Crystal & System & Functional & Remark & Result \\
\hline
free-standing (100) slab of antipolar orthorhombic (Pbca) ZrO2 with 2 cation layers & indices based on a 10.1 × 5.3 × 5.1 Å unit cell, bare surfaces & r2SCAN+rVV10 & not checked against measurements; the k-mesh can miss a band edge & average ionization potential of the two surfaces 7.47 eV; mean of the top- and bottom-surface EAs 3.31 eV; computed band gap (counting any surface states) 4.16 eV \\
Pca2_1 HfO2 (001) slab in vacuum (3 cation layers) & P ∥ c, F⁻(ads) on the P+ face and substitutional F_O on the P− face, 1 of each per 26 Å² cell & one-shot HSE06 on r2SCAN+rVV10 orbitals and geometries & not checked against measurements; the k-mesh can miss a band edge & ionization energy at the positive polar face 6.89 eV; ionisation potential at the negatively polarised face 8.26 eV; EA (positive polar face) 2.01 eV; depth of the conduction band minimum below the vacuum level of the negative polar face 3.38 eV; computed band gap (counting any surface states) 4.88 eV \\
Pca2_1 Hf0.5Zr0.5O2 (111) slab in vacuum (5 cation layers) & polarization along c, alternating Hf and Zr planes, 4 O replaced by NH per 45 Å² cell on each surface & r2SCAN+rVV10 & not checked against measurements; sensitive to the arrangement of H; the k-mesh can miss a band edge & ionization energy at the positive polar face 3.58 eV; ionisation potential at the negatively polarised face 5.30 eV; EA (positive polar face) 1.02 eV; depth of the conduction band minimum below the vacuum level of the negative polar face 2.74 eV; computed band gap (counting any surface states) 2.56 eV \\